DFT results

* ordered Mg₀.₈Zn₀.₂O (space group R3̄m): DFT-HSE06 magnetization M 0.00 μB per atom
* ScZr₂Te₂ (space group I4/mmm): r2SCAN+rVV10 (remark: the magnetic order is undecided) magnetization M 0.11 μB per atom
* Ba₂PdGeSi₂ (space group Fmmm): r2SCAN+rVV10 magnetization M 0.00 μB per atom
* β-potassium ditelluride: r2SCAN+rVV10 magnetization M 0.00 μB per atom
* Cu₂Nb₇TcO₂₀F (space group Cm): r2SCANh magnetization M 0.00 μB per atom
* ordered In₀.₅Al₀.₅I₂ (space group I4̄): DFT-HSE06 magnetization M 0.00 μB per atom
* CsRhTe₂ (space group R3̄m): r2SCAN+rVV10 magnetization M 0.00 μB per atom
* Li2BeGeSe4 (space group Pmn21): r2SCAN+rVV10 magnetization M 0.00 μB per atom
* TiPt5Ge (space group P4/mmm): DFT-r2SCAN magnetization M 0.00 μB per atom
* SrRuSi (space group P4/nmm): DFT-r2SCAN magnetization M 0.00 μB per atom
* Ni5Pt3O12 (space group P1): DFT-r2SCAN (remark: the magnetic order is undecided) magnetization M 0.20 μB per atom
* Ca₂Tl₃InN (space group P3m1): r2SCAN+rVV10 magnetization M 0.00 μB per atom
* Th2U2Hf5P10 (space group P-1): DFT-r2SCAN (remark: the magnetic order is undecided) magnetization M 0.00 μB per atom
* Nb4Se9I4 (space group P4/nmm): r2SCAN+rVV10 magnetization M 0.00 μB per atom
* Ca₄MgO₅ (space group R3̄m): DFT-r2SCAN magnetization M 0.00 μB per atom
* Sr2PtGe3 (space group Pmm2): DFT-r2SCAN magnetization M 0.00 μB per atom
* In2AlSb3 (space group Cmc21): r2SCAN+rVV10 magnetization M 0.00 μB per atom
* CaSc₂TeO₇ (space group Cmcm): DFT-r2SCAN magnetization M 0.00 μB per atom
* HgZn₃Si₁₂P₃ (space group P3̄1m): r2SCAN+rVV10 magnetization M 0.00 μB per atom
* Hf3TiPoTe (space group P4mm): DFT (LDA) magnetization M 0.00 μB per atom
* V₃Mn₄Al (space group Pmmm): DFT-r2SCAN magnetization M 0.51 μB per atom
* Cu2Ga2Te3Se (space group C2): r2SCAN+rVV10 magnetization M 0.00 μB per atom
* LaO(O₂) (space group Cmcm): DFT-r2SCAN (remark: the magnetic order is undecided) magnetization M 0.00 μB per atom
* La7Bi3O6S9 (space group Cm): rev-vdW-DF2 magnetization M 0.00 μB per atom
* CsW2O6 (space group R3m): DFT-r2SCAN magnetization M 0.06 μB per atom
* LuSc(BO₃)₂ (space group R3̄): DFT-r2SCAN magnetization M 0.00 μB per atom
* AlGeS (space group R-3m): r2SCAN+D4 magnetization M 0.00 μB per atom
* TaNi₂Se₃ (space group P2₁/m): r2SCAN+rVV10 (remark: the magnetic order is undecided) magnetization M 0.00 μB per atom
* La₈Ta₇SiO₃₁F (space group P1): r2SCANh magnetization M 0.00 μB per atom
* BeSiSb₂ (space group I4̄2d): DFT-HSE06 magnetization M 0.00 μB per atom
* V₃Re₃OsGe (space group R3̄m): DFT-r2SCAN magnetization M 0.00 μB per atom
* CuZn2AlS4 (space group Pc): DFT-r2SCAN magnetization M 0.00 μB per atom